Calculations on the LaCuSb2(100) surface in P4/nmm (d_slab = 4.3 Å) with GGA-PBEsol yield an average DOS within approximately ±0.2 eV of the Fermi level of 0.437 states/eV per atom.
Calculations on the SnGeSeTe(11-20) surface in R3m (d_slab = 6.4 Å) with GGA-PBE yield a calculated energy gap of 0.55 eV.
With PET-OMAD-S (machine-learned potential), we obtain for W2MoS8O in Cmmm a compression modulus of 79 GPa.
Calculations on TiTaSi4 in C2 with r²SCAN yield an average DOS within approximately ±0.4 eV of the Fermi level of 0.377 states/eV per atom.
As measured, bulk PtS (P42/mmc) has an optical gap of 0.8 eV (300 K, direct). Calculations on the (101) surface plane of cooperite (platinum monosulfide) (d_slab = 12.2 Å) with GGA-PBEsol yield a calculated minimum direct band gap of 0.342 eV.
With LDA, we obtain for neutral V(In) in In2MnFeO6 in P-6m2 (supercell size: 30 atoms, reference: pure elements) (remark: doubtful: it includes the strain energy of another functional's geometry) a ΔEf of 4.02 eV.
Experimentally, Sr (Fm-3m) has a work function of 2.74 eV (mean of literature values, surface cleanliness less certain). With GGA-PBEsol, we obtain for the body-centered cubic strontium(311) surface (d_slab = 6.5 Å) a vacuum work function of 2.61 eV.
Calculations on CsCl-type cobalt monosilicide with WC yield an average DOS within approximately ±0.2 eV of the Fermi level of 0.880 states/eV per atom, a spin polarization ratio near the Fermi energy of -54.95 % and a maximum local spin moment of 0.498 μB.
With GGA-PBE, we obtain for the iron palladium(11-20) surface in R-3m (d_slab = 5.4 Å) a surface energy γ of 1.62 J/m2.
Calculations on the HfTiSi(001) surface in Cmcm (d_slab = 10.7 Å) with LDA yield an average DOS within approximately ±0.2 eV of the Fermi level of 1.205 states/eV per atom.
Calculations on Cs2SrPbF6 in Fm-3m with GGA-PBEsol yield a me* of 0.87 m0.
With GGA-PBE, we obtain for BeZn2S2Te in Imm2 a ΔHf of -0.66 eV/atom.
Calculations on CdZnGe2O6 in R3 with MACE-MPA-0 (machine-learned potential) yield a ΔHf of -1.63 eV/atom.
With GGA-PBE, we obtain for the α-dicobalt silicide(010) surface (d_slab = 5.6 Å) an average DOS within approximately ±0.2 eV of the Fermi level of 1.020 states/eV per atom, a spin polarization ratio near the Fermi energy of -45.90 % and a maximum local spin moment of 1.193 μB.
With r²SCAN, we obtain for the zincblende aluminium phosphide(110) surface (d_slab = 3.9 Å) a surface energy γ of 0.83 J/m2.
With GGA-PBE, we obtain for the (11-20) surface of InAlN2 in P3m1 (9.8 Å film) a valence band maximum below the vacuum level of 5.20 eV.